formula; symmetry; system; method; volume that one added O atom takes up [Å³]; change of the cell's net moment with one O atom added [μB]
Co7Ga3; C2/m; O interstitial defect; r²SCAN; 11.3; 1.56